Computed values

formula	symmetry	case	method	remark	result
CaPdF4	I4/mcm	scandium on the calcium site (Sc_{Ca}), 1 in every 4 substituted	DFT-r2SCAN	-	total spin magnetic moment of the cell 1 μ_B; maximum spin magnetic moment on a single atom 0.243 μ_B
ZrGe5N8	I-4	neutral N vacancy (next to 3 Ge), 28-atom cell	DFT-r2SCAN	-	total spin magnetic moment of the cell 1 μ_B; maximum spin magnetic moment on a single atom 0.126 μ_B
In7P3As4	R3	silicon on the phosphorus site (Si_{P}), 1 in every 6 substituted	HISS	doubtful	total spin magnetic moment of the cell 0.250 μ_B; maximum spin magnetic moment on a single atom 0.048 μ_B
Ag5InF8	I-4	neutral missing silver atom (v_{Ag}) (11-fold site), 28-site supercell	SCAN+rVV10	-	total spin magnetic moment of the cell 1 μ_B; maximum spin magnetic moment on a single atom 0.479 μ_B
MgLu2TiO6	P2_1/c	neutral lithium interstitial defect (Li_{i}), 40-site supercell	DFT (LDA)	-	total spin magnetic moment of the cell 0.992 μ_B; maximum spin magnetic moment on a single atom 0.412 μ_B
La2ScAlO6	P21/c	Sr substituting for Sc, 1 in 4	DFT-r2SCAN	-	total spin magnetic moment of the cell 0.998 μ_B; maximum spin magnetic moment on a single atom 0.114 μ_B
Cs2ZrI3Cl3	Fmm2	tellurium on the chlorine site (Te_{Cl}) (site 2 of 2), 16.7% Te-doped	Hartree-Fock	-	total spin magnetic moment of the cell 1 μ_B; maximum spin magnetic moment on a single atom 0.649 μ_B
CdSnZnO3	P2_1/m	copper on the zinc site (Cu_{Zn}), 1 in every 4 substituted	DFT (LDA)	-	total spin magnetic moment of the cell 1 μ_B; maximum spin magnetic moment on a single atom 0.533 μ_B
wurtzite GaN	P63mc	Ti substituting for Ga, 1 in 24	DFT-HSE06	doubtful	total spin magnetic moment of the cell 1 μ_B
CoGeTe	Pbca	neutral Co vacancy, 24-atom cell	DFT-PBEsol	doubtful	total spin magnetic moment of the cell 0.448 μ_B; maximum spin magnetic moment on a single atom 0.063 μ_B
Ba2RuInO6	Fm-3m	tin on the indium site (Sn_{In}), 1 in every 4 substituted	TM	not the ground state	total spin magnetic moment of the cell 11.07 μ_B; maximum spin magnetic moment on a single atom 1.877 μ_B
GaAl2PSb2	P3m1	S substituting for P (next to 3 Al and 1 Ga), 1 in 6	CAM-B3LYP	doubtful	total spin magnetic moment of the cell 0.500 μ_B; maximum spin magnetic moment on a single atom 0.028 μ_B